Calculated properties

Compound; Symmetry; Functional; Result
K2SmMoO4(PO4); Ibca; r2SCAN; "per-atom electron population of the occupied P(3p) states 1.0; centroid of the occupied P 3p PDOS (E_VBM = 0) -4.52 eV; per-atom electron population of the occupied O(2p) states 4.9; centroid of the occupied O 2p PDOS (E_VBM = 0) -1.96 eV"
MnAs2O6; P-31m; r2SCAN+U; "per-atom electron population of the occupied O(2p) states 4.9; centroid of the occupied O 2p PDOS (E_VBM = 0) -3.73 eV"
olivine Cd2GeO4; -; r2SCAN; "per-atom electron population of the occupied Cd(4d) states 9.9; centroid of the occupied Cd 4d PDOS (E_VBM = 0) -6.15 eV; per-atom electron population of the occupied Ge(4s) states 0.5; centroid of the occupied Ge 4s PDOS (E_VBM = 0) -6.68 eV; per-atom electron population of the occupied Ge(4p) states 1.0; centroid of the occupied Ge 4p PDOS (E_VBM = 0) -3.74 eV"
YTiBO5; C2/c; r2SCAN; "per-atom electron population of the occupied Y(4d) states 1.1; centroid of the occupied Y 4d PDOS (E_VBM = 0) -2.66 eV; per-atom electron population of the occupied Ti(3d) states 1.9; centroid of the occupied Ti 3d PDOS (E_VBM = 0) -3.25 eV; per-atom electron population of the occupied B(2p) states 1.0; centroid of the occupied B 2p PDOS (E_VBM = 0) -4.64 eV"
Ti2NbB6 (titanium niobium boride); P6/mmm; r2SCAN; "per-atom electron population of the occupied Ti(3d) states 2.9; occupied Ti 3d band centre relative to E_F -3.51 eV; per-atom electron population of the occupied Nb(4d) states 4.1; occupied Nb 4d band centre relative to E_F -4.56 eV; per-atom electron population of the occupied B(2p) states 2.5; occupied B 2p band centre relative to E_F -5.74 eV"
Y6PtSn2 intermetallic; P-62m; r2SCAN; "per-atom electron population of the occupied Y(4d) states 2.0; occupied Y 4d band centre relative to E_F -1.59 eV; per-atom electron population of the occupied Pt(5d) states 8.9; occupied Pt 5d band centre relative to E_F -3.56 eV; per-atom electron population of the occupied Sn(5s) states 1.4; occupied Sn 5s band centre relative to E_F -7.37 eV"
Sr2Pd4Sb3P; P-4m2; r2SCAN; "per-atom electron population of the occupied Pd(4d) states 9.4; occupied Pd 4d band centre relative to E_F -3.33 eV; per-atom electron population of the occupied Sb(5s) states 1.7; occupied Sb 5s band centre relative to E_F -9.70 eV; per-atom electron population of the occupied Sb(5p) states 3.7; occupied Sb 5p band centre relative to E_F -3.22 eV"
MgIr3Al2 intermetallic; Cmmm; r2SCAN; "per-atom electron population of the occupied Ir(5d) states 8.3; occupied Ir 5d band centre relative to E_F -2.93 eV; per-atom electron population of the occupied Al(3p) states 2.3; occupied Al 3p band centre relative to E_F -4.47 eV"